{"formula": "Al4Rh2O9", "sg": "P6322", "xc": "Boltzmann equation in r2SCAN", "relative coherence contribution to the lattice thermal conductivity at room temperature (BTE, r2SCAN) [%]": 3.02, "lattice thermal conductivity anisotropy ratio κ_max/κ_min at room temperature (BTE, r2SCAN)": 1.42, "lowest principal lattice thermal conductivity at room temperature from the phonon Boltzmann equation with r2SCAN force constants [W/m·K]": 23.44, "mean relative phonon linewidth at room temperature (BTE, r2SCAN) [%]": 0.86, "κl,avg at room temperature (r²SCAN) [W/m·K]": 30.1}
{"formula": "Ru2TiGe", "sg": "P63/mmc", "xc": "Boltzmann equation in r2SCAN+rVV10", "relative coherence contribution to the lattice thermal conductivity at room temperature (BTE, r2SCAN) [%]": 10.71, "mean relative phonon linewidth at room temperature (BTE, r2SCAN) [%]": 4.29}
{"formula": "LuCuO2", "sg": "Pnma", "xc": "Boltzmann equation in r2SCAN", "relative coherence contribution to the lattice thermal conductivity at room temperature (BTE, r2SCAN) [%]": 2.51, "lattice thermal conductivity anisotropy ratio κ_max/κ_min at room temperature (BTE, r2SCAN)": 1.83, "minimum over directions of the r2SCAN lattice thermal conductivity (LTC) at room temperature [W/m·K]": 5.40, "mean relative phonon linewidth at room temperature (BTE, r2SCAN) [%]": 1.44, "lattice thermal conductivity (κxx + κyy + κzz)/3 at room temperature (r2SCAN, BTE) [W/m·K]": 7.37}
{"formula": "Mg2SiO4", "sg": "Fd-3m", "xc": "Boltzmann equation in r2SCAN", "relative coherence contribution to the lattice thermal conductivity at room temperature (BTE, r2SCAN) [%]": 2.00, "lattice thermal conductivity anisotropy ratio κ_max/κ_min at room temperature (BTE, r2SCAN)": 1.00, "lowest principal lattice thermal conductivity at room temperature from the phonon Boltzmann equation with r2SCAN force constants [W/m·K]": 33.37, "mean relative phonon linewidth at room temperature (BTE, r2SCAN) [%]": 0.80, "κl,avg at room temperature (r²SCAN) [W/m·K]": 33.4, "lab value": "Mg2SiO4 (forsterite, Pnma): thermal conductivity = 3.3 W/(m K) (ceramic)"}
{"formula": "Pd2BeS3", "sg": "C2/m, No. 12", "xc": "Boltzmann equation in r2SCAN", "relative coherence contribution to the lattice thermal conductivity at room temperature (BTE, r2SCAN) [%]": 0.39, "lattice thermal conductivity anisotropy ratio κ_max/κ_min at room temperature (BTE, r2SCAN)": 2.44, "lowest principal lattice thermal conductivity at room temperature from the phonon Boltzmann equation with r2SCAN force constants [W/m·K]": 13.91, "mean relative phonon linewidth at room temperature (BTE, r2SCAN) [%]": 0.65, "κl,avg at room temperature (r²SCAN) [W/m·K]": 22.3}
{"formula": "SiTeS", "sg": "P2_1/c, No. 14", "xc": "Boltzmann equation in r2SCAN+rVV10", "relative coherence contribution to the lattice thermal conductivity at room temperature (BTE, r2SCAN) [%]": 2.98, "lattice thermal conductivity anisotropy ratio κ_max/κ_min at room temperature (BTE, r2SCAN)": 4.06, "lowest principal lattice thermal conductivity at room temperature from the phonon Boltzmann equation with r2SCAN force constants [W/m·K]": 0.79, "mean relative phonon linewidth at room temperature (BTE, r2SCAN) [%]": 1.34, "average lattice thermal conductivity at room temperature (r2SCAN+rVV10) [W/m·K]": 1.9}
{"formula": "Hg3MgAs16", "sg": "P2_1, No. 4", "xc": "Boltzmann equation in r2SCAN", "relative coherence contribution to the lattice thermal conductivity at room temperature (BTE, r2SCAN) [%]": 25.67, "mean relative phonon linewidth at room temperature (BTE, r2SCAN) [%]": 2.34, "lattice thermal conductivity (κxx + κyy + κzz)/3 at room temperature (r2SCAN, BTE) [W/m·K]": 0.47}
{"formula": "YTa3N6", "sg": "P21/m", "xc": "Boltzmann equation in r2SCAN", "relative coherence contribution to the lattice thermal conductivity at room temperature (BTE, r2SCAN) [%]": 27.86, "lattice thermal conductivity anisotropy ratio κ_max/κ_min at room temperature (BTE, r2SCAN)": 3.16, "lowest principal lattice thermal conductivity at room temperature from the phonon Boltzmann equation with r2SCAN force constants [W/m·K]": 1.54, "mean relative phonon linewidth at room temperature (BTE, r2SCAN) [%]": 5.22, "lattice thermal conductivity (κxx + κyy + κzz)/3 at room temperature (r2SCAN, BTE) [W/m·K]": 2.73}